Calculated properties

MACE-MPA-0 (machine-learned potential) gives LaLuSc2Al4O12 in C2/m a bulk modulus of 166 GPa.

MACE-MPA-0 (machine-learned potential) gives ordered Zn0.5Cd0.5Si0.5Ge0.5O3 in R3 a bulk modulus of 187 GPa.

SevenNet-l3i5 (machine-learned potential) predicts that Fe2Co3Ni3 in P-4m2 has a bulk modulus of 182 GPa.

MACE-MPA-0 (machine-learned potential) gives BaSr2Nb3O9 in P-3m1 a bulk modulus of 165 GPa.